* Au3Ge2P4 (#15): DFT-r2SCAN bulk modulus 89 GPa